Computed values

Calculations on a surface F atom (bonded to Hf; 1.8 Å below the adsorbate-free surface's top heavy atom) beside intact adsorbed H2S on amorphous HfO2 with 6.7 F per nm² (coverage 0.84 per nm²) with r2SCAN+rVV10 (remark: one small patch, and a learned potential made the glass; the surface is metastable, as it has a lower form) yield a F–Hf bond length of 1.96 Å.